When a strontium atom occupying a potassium lattice site (9-fold site) in triclinic K₂HZnSbS₄ (space group P-1, no. 2) (1 in 8) is calculated with PBEsol, the energy of substitution is -0.48 eV.
When neutral antisite zirconium on the yttrium sublattice (site 2 of 3) in monoclinic Y₅ZrSb₆ (space group C2/m, no. 12) (36-atom cell) is calculated with HSE06, the density of states within about 0.4 eV of the Fermi energy is 0.277 states/eV per atom.
When cubic Hf₄Zr₄Mo₃WIr₄ (space group P-43m, no. 215) is calculated with LDA, the volume is 16.9 Å^3/atom.
We ran optPBE-vdW on Ba2Zn (space group I4/mcm) and found that its calculated bandgap energy is 0.00 eV.
We ran r²SCAN on the orthorhombic Bi₂OSF₂ (110) surface (space group Pmc2₁, no. 26) (6.9 Å film) and found that its ionization energy is 6.69 eV.
When Al substituting for Si (site 4 of 9) in Sn2GeSi9 (space group Pmm2) (1 in 36) is calculated with optB86b-vdW, the calculated electronic gap between occupied and empty levels is 0.000 eV.
We ran r²SCAN+SOC on a gallium atom occupying a silicon lattice site (site 1 of 2) in orthorhombic CaLaAgSi₃ (space group Fmmm, no. 69) (1 in 12) (remark: doubtful: it includes the strain energy of another functional's geometry) and found that its energy of substitution is -0.05 eV.
When a chlorine atom occupying a bromine lattice site (site 1 of 3) in orthorhombic Rb₂CuBr₃ (space group Pnma, no. 62) (1 in 24) is calculated with r²SCAN, the cell parameter a is 13.14 Å, the unit cell dimension b is 4.398 Å, the cell length c is 13.62 Å, the mean separation between the doped site and its nearest neighbour (NN) is 2.308 Å and the relative change in volume per atom is -0.492 %.
We ran r²SCAN on an indium atom occupying a tin lattice site in hexagonal Mg₂CoSn (space group P6₃/mmc, no. 194) (1 in 8) and found that its cell parameter a is 4.407 Å, its cell length c is 8.607 Å, its mean distance between the dopant and its 3 nearest neighbours is 2.586 Å and its relative change in volume per atom is 0.188 %.
We ran PBEsol on monoclinic SrPt₂In₂ (space group C2/m, no. 12) and found that its elastic Debye temperature θD is 183.2 K.
We ran SCAN+rVV10 on monoclinic La₆AgAuO₁₂ (space group C2/m, no. 12) (remark: doubtful) and found that its hole conductivity effective mass (directional harmonic mean) is 2.045 m_0.
When orthorhombic TiNb₂Al₉ (space group Fmmm, no. 69) is calculated with r²SCAN+D3(BJ), the density of states within about 0.4 eV of the Fermi energy is 0.268 states/eV per atom.